Calculated properties

Calculations on Cs28HgZn7P14 (R-3) with Boltzmann equation in r²SCAN yield a mean width of the phonons, as a share of their frequency, at 300 K by the Boltzmann equation in r2SCAN of 10.34 %. With Boltzmann equation in r²SCAN+rVV10, we obtain for AuAlTe2 (I-42d) (temperature: 300) a mean width of the phonons, as a share of their frequency, at 300 K by the Boltzmann equation in r2SCAN of 12.99 %. With Boltzmann equation in r²SCAN, we obtain for ordered K0.75Li0.25Si (P21/c) (temperature: 300) a mean width of the phonons, as a share of their frequency, at 300 K by the Boltzmann equation in r2SCAN of 9.60 %. With Boltzmann equation in r²SCAN, we obtain for Cs3CuGeTe4 (P212121) (temperature: 300) a mean width of the phonons, as a share of their frequency, at 300 K by the Boltzmann equation in r2SCAN of 9.11 %. Calculations on Cs2PbGe (I-4c2) (temperature: 300) with Boltzmann equation in r²SCAN yield a mean width of the phonons, as a share of their frequency, at 300 K by the Boltzmann equation in r2SCAN of 9.60 %. Calculations on LiTaI6 (R-3) (temperature: 300) with Boltzmann equation in r²SCAN+rVV10 yield a mean width of the phonons, as a share of their frequency, at 300 K by the Boltzmann equation in r2SCAN of 10.53 %. With Boltzmann equation in r²SCAN, we obtain for Cr4Al (R-3m) (temperature: 300) a mean width of the phonons, as a share of their frequency, at 300 K by the Boltzmann equation in r2SCAN of 0.10 % and a share of the lattice thermal conductivity that is tunnelling between modes at 300 K by the Boltzmann equation in r2SCAN of 0.00 %. With Boltzmann equation in r²SCAN, we obtain for α-NiS (P63/mmc) (temperature: 300) a mean width of the phonons, as a share of their frequency, at 300 K by the Boltzmann equation in r2SCAN of 2.85 % and a share of the lattice thermal conductivity that is tunnelling between modes at 300 K by the Boltzmann equation in r2SCAN of 2.40 %. Calculations on TlCuCdTe2 (Pnma) (temperature: 300) with Boltzmann equation in r²SCAN yield a mean width of the phonons, as a share of their frequency, at 300 K by the Boltzmann equation in r2SCAN of 18.78 %. Calculations on PbTeO3 (P21/c) with Boltzmann equation in r²SCAN yield a mean width of the phonons, as a share of their frequency, at 300 K by the Boltzmann equation in r2SCAN of 9.10 %. Calculations on Cu9Cd3GeSb3Se13 (R3) (temperature: 300) with Boltzmann equation in r²SCAN yield a mean width of the phonons, as a share of their frequency, at 300 K by the Boltzmann equation in r2SCAN of 15.34 %. Calculations on InGe2As (Pmm2) (temperature: 300) with Boltzmann equation in r²SCAN+rVV10 yield a mean width of the phonons, as a share of their frequency, at 300 K by the Boltzmann equation in r2SCAN of 0.74 % and a share of the lattice thermal conductivity that is tunnelling between modes at 300 K by the Boltzmann equation in r2SCAN of 1.16 %. Calculations on Na5VS4 (Pbca) (temperature: 300) with Boltzmann equation in r²SCAN yield a mean width of the phonons, as a share of their frequency, at 300 K by the Boltzmann equation in r2SCAN of 2.75 % and a share of the lattice thermal conductivity that is tunnelling between modes at 300 K by the Boltzmann equation in r2SCAN of 27.45 %. With Boltzmann equation in r²SCAN+rVV10, we obtain for Pt2SnSb2Te (P21) (temperature: 300) a mean width of the phonons, as a share of their frequency, at 300 K by the Boltzmann equation in r2SCAN of 0.30 % and a share of the lattice thermal conductivity that is tunnelling between modes at 300 K by the Boltzmann equation in r2SCAN of 0.48 %. Calculations on AlTiTaO6 (P42nm) (temperature: 300) with Boltzmann equation in r²SCAN yield a mean width of the phonons, as a share of their frequency, at 300 K by the Boltzmann equation in r2SCAN of 9.14 %. With Boltzmann equation in r²SCAN, we obtain for SmHfZr4GeNbO16 (P2221) (temperature: 300) a mean width of the phonons, as a share of their frequency, at 300 K by the Boltzmann equation in r2SCAN of 3.76 % and a share of the lattice thermal conductivity that is tunnelling between modes at 300 K by the Boltzmann equation in r2SCAN of 54.12 %. Calculations on Zn3As2Se6 (I-43m) (temperature: 300) with Boltzmann equation in r²SCAN yield a mean width of the phonons, as a share of their frequency, at 300 K by the Boltzmann equation in r2SCAN of 0.80 %. Calculations on Cs4Mg3Br2Cl8 (Cmce) (temperature: 300) with Boltzmann equation in r²SCAN yield a mean width of the phonons, as a share of their frequency, at 300 K by the Boltzmann equation in r2SCAN of 8.34 %. Calculations on delafossite CuAlO2 (R-3m) (temperature: 300) with Boltzmann equation in r²SCAN yield a mean width of the phonons, as a share of their frequency, at 300 K by the Boltzmann equation in r2SCAN of 1.96 % and a share of the lattice thermal conductivity that is tunnelling between modes at 300 K by the Boltzmann equation in r2SCAN of 0.25 %. Calculations on K2MnV2O7 (P42/mnm) with Boltzmann equation in r²SCAN+rVV10 yield a mean width of the phonons, as a share of their frequency, at 300 K by the Boltzmann equation in r2SCAN of 10.85 %. Calculations on K7Pd6(Se2)3(BF4)Se6 (R3m) (temperature: 300) with Boltzmann equation in r²SCAN yield a mean width of the phonons, as a share of their frequency, at 300 K by the Boltzmann equation in r2SCAN of 14.04 %. Calculations on NaMgBr3 (Pnma) (temperature: 300) with Boltzmann equation in r²SCAN yield a mean width of the phonons, as a share of their frequency, at 300 K by the Boltzmann equation in r2SCAN of 8.80 %. Calculations on CrGeS3 (R-3) (temperature: 300) with Boltzmann equation in r²SCAN+rVV10 yield a mean width of the phonons, as a share of their frequency, at 300 K by the Boltzmann equation in r2SCAN of 0.53 % and a share of the lattice thermal conductivity that is tunnelling between modes at 300 K by the Boltzmann equation in r2SCAN of 0.50 %. With Boltzmann equation in r²SCAN+rVV10, we obtain for ordered Hg2GaTe3I0.5Br0.5 (Cm) a mean width of the phonons, as a share of their frequency, at 300 K by the Boltzmann equation in r2SCAN of 15.01 %. With Boltzmann equation in r²SCAN, we obtain for Na5LiB6O12 (C2) (temperature: 300) a mean width of the phonons, as a share of their frequency, at 300 K by the Boltzmann equation in r2SCAN of 12.20 %. Calculations on ScCuZnP2 (P3m1) (temperature: 300) with Boltzmann equation in r²SCAN yield a mean width of the phonons, as a share of their frequency, at 300 K by the Boltzmann equation in r2SCAN of 2.30 % and a share of the lattice thermal conductivity that is tunnelling between modes at 300 K by the Boltzmann equation in r2SCAN of 2.73 %. With Boltzmann equation in r²SCAN, we obtain for Ba2CrOsO6 (Fm-3m) (temperature: 300) a mean width of the phonons, as a share of their frequency, at 300 K by the Boltzmann equation in r2SCAN of 1.50 % and a share of the lattice thermal conductivity that is tunnelling between modes at 300 K by the Boltzmann equation in r2SCAN of 2.00 %. With Boltzmann equation in r²SCAN, we obtain for K3HTe (Pm-3m) (temperature: 300) a mean width of the phonons, as a share of their frequency, at 300 K by the Boltzmann equation in r2SCAN of 8.20 %. Calculations on Zn4CoS5 (I-4) (temperature: 300) with Boltzmann equation in r²SCAN yield a mean width of the phonons, as a share of their frequency, at 300 K by the Boltzmann equation in r2SCAN of 1.60 % and a share of the lattice thermal conductivity that is tunnelling between modes at 300 K by the Boltzmann equation in r2SCAN of 1.00 %. With Boltzmann equation in r²SCAN+rVV10, we obtain for BaBeI4 (Pnma) (temperature: 300) a mean width of the phonons, as a share of their frequency, at 300 K by the Boltzmann equation in r2SCAN of 8.16 %. Calculations on Cu2Be9SnTe12 (P-42m) (temperature: 300) with Boltzmann equation in r²SCAN yield a mean width of the phonons, as a share of their frequency, at 300 K by the Boltzmann equation in r2SCAN of 0.60 % and a share of the lattice thermal conductivity that is tunnelling between modes at 300 K by the Boltzmann equation in r2SCAN of 5.00 %. Calculations on In18O19 (Imm2) (temperature: 300) with Boltzmann equation in r²SCAN yield a mean width of the phonons, as a share of their frequency, at 300 K by the Boltzmann equation in r2SCAN of 5.22 % and a share of the lattice thermal conductivity that is tunnelling between modes at 300 K by the Boltzmann equation in r2SCAN of 26.37 %.